Formula & Space group & Case & Method & Result \\
\hline
TaS$_2$ & - & freestanding sheet & PBE & unit-cell edge length a 3.379 Å; mean distance to the closest neighbouring atom 2.482 Å; thickness t measured between outermost atomic centres 3.069 Å; shortest Ta–X distance (X in the first shell) 2.482 Å; distance from tantalum to the furthest atom in its first coordination sphere 2.482 Å \\
Na2PdH2 & I4/mmm & - & WC & near-Fermi-level density of states (DOS, window half-width ≈ 0.2 eV) 0.082 states/eV per atom \\
ordered Sn$_{0.25}$Ge$_{0.75}$ & P$\bar{4}$m2 & Pmm2-type ordering & GFN1-xTB (tight binding) & total-energy difference E − E(ordered P$\bar{4}$m2) 0.000 meV/atom \\
PtNiCu$_2$Al$_4$ & Pmmm & - & PET-OMat-S (machine-learned potential) & ΔE$_f$ -0.51 eV per atom \\